Simulation summary

Q: What does r²SCAN+rVV10 with HSE06 band edges give for a cubic YN(100)/orthorhombic ScAlN2(110) [wurtzite (10-10)] junction, lattice match 3?
A: The E_v(YN) - E_v(ScAlN2) is 1.30 eV and the E_c(YN) - E_c(ScAlN2) is -1.85 eV.